crystal & space group & case & theory & result \\
\hline
CoPd$_2$ & I4/mmm & (001) face, 5.5 Å thick layer & HSE06 & theoretical bandgap 0.00 eV \\
Hf$_2$Mn$_3$Ga & R$\bar{3}$m & neutral Hf-on-Mn antisite, periodic cell with 24 atoms & r²SCAN-L & electronic density of states near the Fermi level (within about 0.4 eV) 0.888 states/eV per atom \\